Computed values

Calculations on the Cu Σ11(332) grain boundary with DFT-r2SCAN yield a grain boundary excess energy of 0.789 J/m², an excess volume per unit grain boundary area of 0.243 Å and a specific resistance of 0.1839 fΩ m².